First-principles data

compound  space group  system  method  remark  result
CH3* on Rh(111) at an acac precoverage of 1.9 nm⁻²  -  1.57 nm² cell, acac: acetylacetonate  RPBE//rev-vdW-DF2  the same calculation in rev-vdW-DF2 missed its lab check on clean surfaces; the clean surface's cell may differ in width  adsorption energy difference from the bare surface (positive if weaker) 0.04 eV
an extra Al atom in borophosphosilicate glass with three B and two P to 14 Si  -  charge +1, mean over cells  r²SCAN  not checked against measurements; the glass is a bond-switching model  migration barrier over 10 Å from the lowest-energy site 4.89 eV
ZnInGaO4  R3m  vacancy on O's site, ordered model, (3 Ga + 1 Zn)-coordinated O site, neutral, averaged over directions  PBEsol (partly with r2SCAN force constants) + T-matrix and Boltzmann transport  the same calculation in r2SCAN missed its lab check; the real, disordered material conducts heat much less well; a lower structure may have been missed; this charge state may not be the stable one  phonon thermal conductivity at 300 K and a defect density of 1 × 10¹⁷ cm⁻³ 23.2 W/(m K); 300 K lattice thermal conductivity at a defect density of 1E18 cm-3 23.2 W/(m K); 300 K lattice thermal conductivity at a defect density of 1E19 cm-3 22.7 W/(m K); lattice thermal conductivity (LTC) with 1 × 10^20 defects/cm^3 at T = 300 K 19.7 W/(m K); 300 K lattice thermal conductivity at a defect density of 1E21 cm-3 12.4 W/(m K)
bare Si(100) in the p(2×2) buckled-dimer reconstruction  -  Si atom (bonded to 2 H and 2 I) of intact adsorbed SiH2I2, surface concentration Γ = 0.85 nm⁻²  r2SCAN+rVV10  at best metastable, as a reacted form is lower  shortest Si-H bond distance 1.47 Å; maximum bond distance r_max(Si–H) 1.48 Å; shortest Si-I bond distance 2.43 Å; maximum bond distance r_max(Si–I) 2.51 Å; Δz above the uppermost heavy atom of the adsorbate-free surface 2.2 Å
amorphous InGaZnO_x (In/Ga/Zn molar ratio 10/1/1)  -  O atom (neighbours Ga at 1.93 Å (which has 5 O), In at 2.16 Å (4 O), In at 2.17 Å (3 O), In at 2.36 Å (6 O); 2.34 Å from the defect) at an O vacancy holding one H (charge -1; as H on metal; the missing O was bonded to 3 In; nearest metals In at 2.1 Å, In at 2.2 Å, In at 2.3 Å, In at 2.6 Å and In at 3.6 Å)  LAK ΔSCF on r2SCAN geometries  not checked against measurements; a learned potential made the glass; it may ionize in a larger cell; metals trap two of the electrons, and in HSE06 such forms are almost never as stable as charge +1; without the cell's charged background, about 0.2 eV higher per unit of positive charge  core-electron binding energy shift ΔCEBE of O 1s from the O mean in the defect-free film 0.27 eV
O-terminated TiN(111) (1 ML of O on the sites of the next N layer, with H on one third of the O atoms)  -  Br atom (bonded to Hf; accepting an H bond from O; one of 4 alike) of intact adsorbed HfBr4, surface concentration Γ = 1.08 nm⁻²  r2SCAN ΔSCF on r2SCAN+rVV10 geometries  its lab check passed, but had no case like this; an idealized termination  Br 3d5/2 XPS peak position on a Fermi-referenced binding-energy scale calibrated with one measured line 68.97 eV
O vacancy with added F near the amorphous SiO2/amorphous InGaZnO4 interface  -  2.2 Å into the a-InGaZnO4 from interface 2  HSE06  one site in one model  net spin moment, q = +1 0.00 Bohr magnetons; length of the shortest bond formed by the F atom, with Ga, charge state +1 1.931 Å; partial charge of the fluorine atom from intrinsic atomic orbitals, charge state +1 -0.62 e
aqueous Ga(OH)2(H2O)-SbH2 + HBr reaction (Ga–Sb cleavage, GaSb cluster model)  -  1 M pre-complexed etchant, +3 explicit H2O, direct reaction, no adduct formed  ωB97M-V/SMD//B3LYP-D4  this method missed its lab check; includes the metal's uptake of water; the metal may hold too few waters  reactant complex (RC) electronic energy relative to infinitely separated reactants -97.3 kJ mol⁻¹; electronic energy of the first transition state relative to the separated reactants (H transfer) 22.8 kJ/mol; electronic energy of the intermediate relative to the separated reactants (with the bond whole and no new group other than water on the metal) -28.1 kJ/mol; electronic energy of the second transition state relative to the separated reactants (Ga-Br forms and Ga-Sb breaks) -17.7 kJ/mol; electronic energy of the post-reactive complex measured from the reactants at infinite separation -69.3 kJ mol⁻¹